Calculated properties

formula; system; functional; remark; result
distorted form of the adsorbate-free c-TaN(100) surface; "surface Ta atom (bonded to 5 N, and to Sn of the adsorbate; 0.7 Å below the adsorbate-free surface's top heavy atom) beside reacted Sn(NMe2)4 (split into C6H18N3Sn (on Ta) and C2H6N (on Ta)), adsorption density 0.65 nm⁻²"; r2SCAN ΔSCF on r2SCAN+rVV10 geometries; "its lab check passed, but had no case like this; the thin slab distorts; the surface is metastable, as it has a lower form; the slab is probably too thin, so it may be 0.4 eV off; its calibration, in a metal, may not carry over; other products may be lower"; binding energy of the Ta 4f7/2 photoemission line (zero at the Fermi level, calibrated using one measured line) 23.78 eV
adsorbate-free Ta(110); "surface Ta atom (bonded to 2 H and 10 Ta, and to C of the adsorbate; 0.1 Å above the adsorbate-free surface's top heavy atom) beside reacted GaEt3 (split into C2H5Ga (on Ta), C2H5 (on Ta), C2H4 (on Ta) and H (on Ta)), adsorption density 0.81 nm⁻²"; RPBE ΔSCF on r2SCAN+rVV10 geometries; "its lab check passed, but had no case like this; other products may be lower"; "binding energy of the Ta 4f7/2 photoemission line (zero at the Fermi level, calibrated using one measured line) 22.11 eV; ΔEB(Ta 4f7/2) relative to the substrate line 0.54 eV"